Computed values

| Compound | Symmetry | Case | Theory | DOS near E<sub>F</sub> (about ±0.4 eV) [states/eV per atom] |
|---|---|---|---|---|
| ordered Zr<sub>0.5</sub>Ti<sub>0.5</sub>Si<sub>2</sub> | F222 | Sc substituting for Zr (Sc<sub>Zr</sub>), 1 in 6 | PBE | 0.390 |